With HSE06 on r²SCAN geometries, we obtain for a Zn atom (neighbours O at 1.98, 2.00, 2.02 and 2.02 Å; nearest metal Zn at 2.78 Å; 5.06 Å from the defect) at an O vacancy (charge +1; the missing O was bonded to 1 In, 1 Ga and 1 Zn; nearest metals In at 1.8 Å, Zn at 2.0 Å, Ga at 2.8 Å, In at 3.6 Å and Zn at 4.0 Å) in InGaZnO4 (amorphous, low density, 4.75 g/cm³) (remark: a learned potential made the glass; this form is never the stable one in HSE06) a spin-up minus spin-down s-electron count in the atomic PAW sphere of 0.001 electrons, an atomic p spin population (PAW sphere) of 0.002 electrons and a d component of the site-projected spin magnetisation (PAW sphere) of 0.003 electrons.